Q: What does transition-state theory on rev-vdW-DF2//r²SCAN+rVV10 (no better than guessing on published processes) give for the initial uptake of bis(acetylacetonato)dicarbonylruthenium with no inhibitor on bare Ru(0001) as against amorphous TiO2 with 4.1 × 10¹⁴ OH/cm² (precursor pressure of 10 Pa) (remark: this method missed its lab check on sticking probabilities; first steps on ideal surfaces, not a film's selectivity; one patch of a glass that a learned potential made; the limits are for a further step that takes 1 s or no time; this approach missed its lab check on selectivity; uptake on Ru(0001) may be too high)?
A: The lower bound on log10(r_uptake on Ru(0001) / r_uptake on TiO2) at 150 °C is 4.7, the lower bound on log10(r_uptake on Ru(0001) / r_uptake on TiO2) at 250 °C is 5.2, the lower bound on log10(r_uptake on Ru(0001) / r_uptake on TiO2) at 350 °C is 5.5, the orders of magnitude by which uptake on Ru(0001) is faster than on TiO2 at 150 °C, upper limit is 14.5, the orders of magnitude by which uptake on Ru(0001) is faster than on TiO2 at 250 °C, upper limit is 14.3 and the orders of magnitude by which uptake on Ru(0001) is faster than on TiO2 at 350 °C, upper limit is 13.1.